1. orthorhombic Ga2SrS2Se2 (Cccm), V_Ga^{0}, 42-atom supercell: DFT (r2SCAN) cell spin magnetic moment 1 μ_B, highest spin moment of any atom 0.308 μ_B
2. triclinic BiSrBS4 (P-1), S_Bi^{0}, 28-atom supercell: DFT-PBEsol cell spin magnetic moment 1 μ_B, highest spin moment of any atom 0.209 μ_B
3. rhombohedral Ge4Si7C (R3), V_Si^{0} (site 2 of 5), 24-atom supercell: DFT (LDA) (remark: doubtful: the moment doesn't fit the electron count, so bands are partly filled on this k-mesh) cell spin magnetic moment 0.509 μ_B, highest spin moment of any atom 0.260 μ_B
4. LiLa2MoO6 (P21/c), neutral La vacancy, 40-atom cell: DFT-PBEsol cell spin magnetic moment 0.982 μ_B, highest spin moment of any atom 0.300 μ_B
5. triclinic Ga8TeSe5S2 (P1), Ge_Ga (site 6 of 8), 1-in-16 replacement: r2SCAN+D3(BJ) (remark: doubtful: the moment doesn't fit the electron count, so bands are partly filled on this k-mesh) cell spin magnetic moment 0.766 μ_B, highest spin moment of any atom 0.084 μ_B
6. corundum-type indium sulfide, Se_In, doped with 6.25% selenium: DFT-PBEsol (remark: doubtful) cell spin magnetic moment 0.466 μ_B, highest spin moment of any atom 0.113 μ_B
7. triclinic Al2Ga6N3As5 (P1), O_N (site 2 of 3), 1-in-6 replacement: r2SCAN+D3(BJ) (remark: doubtful) cell spin magnetic moment 0.000 μ_B, highest spin moment of any atom 0.000 μ_B
8. monoclinic In2Cu2SiS6 (Cc), V_Cu^{0} (site 1 of 2), 44-atom supercell: DFT (r2SCAN) (remark: doubtful) cell spin magnetic moment 0.375 μ_B, highest spin moment of any atom 0.157 μ_B
9. tetragonal Na2RbCsS2 (P4mm), V_Na^{0}, 48-atom supercell: DFT (r2SCAN) (remark: doubtful: the moment doesn't fit the electron count, so bands are partly filled on this k-mesh) cell spin magnetic moment 0.683 μ_B, highest spin moment of any atom 0.114 μ_B
10. trigonal Al2Co8MoNb (P3m1), Mo_Al^{0} (next to 3 Al, 12 Co and 1 Mo), 36-atom supercell: DFT (r2SCAN) (remark: doubtful) cell spin magnetic moment 41.76 μ_B
11. delafossite ScCuO2 (R-3m), Cd substituting for Cu, 1 in 7: DFT-PBEsol (remark: doubtful) cell spin magnetic moment 0.476 μ_B, highest spin moment of any atom 0.052 μ_B
12. TlSe-type GaInTe2, P_In, 1-in-8 replacement: DFT (r2SCAN) cell spin magnetic moment 1.999 μ_B, highest spin moment of any atom 0.683 μ_B
13. rhombohedral Zn7S4Te3 (R3m), Cu_i^{0}, 42-atom supercell: DFT (LDA) (remark: doubtful) cell spin magnetic moment 0.000 μ_B, highest spin moment of any atom 0.000 μ_B
14. rhombohedral AlIn7As8 (R3m), V_As^{0} (site 4 of 8), 48-atom supercell: DFT (LDA) (remark: doubtful) cell spin magnetic moment 0.315 μ_B, highest spin moment of any atom 0.052 μ_B
15. triclinic Mo2TlO2Cl7 (P-1), Mo_i^{0}, 24-atom supercell: DFT (LDA) cell spin magnetic moment 5.972 μ_B, highest spin moment of any atom 1.964 μ_B
16. β-Al2TiO5 (Cmcm), Ta substituting for Ti, 1 in 6: DFT-PBEsol (remark: doubtful) cell spin magnetic moment 0.104 μ_B, highest spin moment of any atom 0.140 μ_B
17. orthorhombic lithium iron phosphate (Cmcm), V_O^{0} (3-fold site), 28-atom supercell: TM cell spin magnetic moment 0.000 μ_B, highest spin moment of any atom 0.026 μ_B
18. monoclinic Zn5Cd5S8Se2 (Cm), V_Zn^{0} (site 5 of 5), 40-atom supercell: B1WC (remark: doubtful) cell spin magnetic moment 0.500 μ_B, highest spin moment of any atom 0.157 μ_B
19. LiSO3F (C2/m), Ni substituting for Li, 1 in 8: r2SCAN+rVV10 cell spin magnetic moment 1 μ_B, highest spin moment of any atom 0.944 μ_B
20. rhombohedral Ti2ZnMnO6 (R3), Cd_Zn, 1-in-4 replacement: r2SCAN+rVV10 cell spin magnetic moment 20 μ_B, highest spin moment of any atom 4.241 μ_B
21. monoclinic calcium peroxide (C2/c), Y_Ca, doped with 12.5% yttrium: DFT-PBEsol cell spin magnetic moment 1 μ_B, highest spin moment of any atom 0.209 μ_B
22. trigonal germanium (P-3m1), vanadium substitutional, 1-in-36 replacement: r2SCAN+D3(BJ) (remark: doubtful: the moment doesn't fit the electron count, so bands are partly filled on this k-mesh) cell spin magnetic moment 2.5 μ_B, highest spin moment of any atom 2.064 μ_B
23. triclinic vanadium pentoxide (P-1), Y_V (5-fold site), 1-in-8 replacement: r2SCAN+rVV10 cell spin magnetic moment 0.000 μ_B, highest spin moment of any atom 0.304 μ_B
24. Ta2VO6 (P42/mnm), Na substituting for V, 1 in 4: DFT (r2SCAN) (remark: not the ground state) cell spin magnetic moment 8 μ_B, highest spin moment of any atom 2.094 μ_B
25. AcOH (F-43m), As substituting for O, 1 in 8: LAK cell spin magnetic moment 1 μ_B, highest spin moment of any atom 0.336 μ_B
26. rhombohedral CrIn2ScO6 (R3), Sn_Cr, 1-in-4 replacement: r2SCAN+rVV10 (remark: doubtful: the moment doesn't fit the electron count, so bands are partly filled on this k-mesh) cell spin magnetic moment 9.037 μ_B, highest spin moment of any atom 2.582 μ_B
27. Tl3TiOF5 (P1), Sb substituting for Ti, 1 in 4: r2SCAN+rVV10 cell spin magnetic moment 1 μ_B, highest spin moment of any atom 0.167 μ_B
28. orthorhombic AlFeLi2O4 (Pmn21), V_O^{0} (site 1 of 3), 32-atom supercell: DFT (r2SCAN) cell spin magnetic moment 18 μ_B, highest spin moment of any atom 3.977 μ_B
29. hexagonal Mo3WSe8 (P-6m2), Sb_W, 1-in-4 replacement: r2SCAN+D3(BJ)-ATM cell spin magnetic moment 1 μ_B, highest spin moment of any atom 0.215 μ_B
30. ScMnF5 (C2/c), neutral F vacancy (site 1 of 3), 28-atom cell: DFT (LDA) cell spin magnetic moment 19 μ_B, highest spin moment of any atom 4.852 μ_B
31. chalcopyrite silver aluminum sulfide (I-42d), Na_Al, 1-in-8 replacement: DFT-PBEsol (remark: doubtful: the moment doesn't fit the electron count, so bands are partly filled on this k-mesh) cell spin magnetic moment 1.728 μ_B, highest spin moment of any atom 0.122 μ_B
32. delafossite copper aluminum oxide (R-3m), Se_Al, 1-in-7 replacement: DFT (r2SCAN) cell spin magnetic moment 1 μ_B, highest spin moment of any atom 0.361 μ_B